Simulation summary

r²SCAN predicts that an interstitial Mn atom in Aurivillius-phase strontium bismuth tantalate (Cmc2₁, No. 36) has a manganese Bader net charge at a total defect charge of +1 of 1.40 e.
r2SCAN+rVV10 gives interstitial Mn in Bi3SbTe6 (R-3m) (an ordered alloy) a manganese Bader net charge at a total defect charge of +2 of 0.99 e.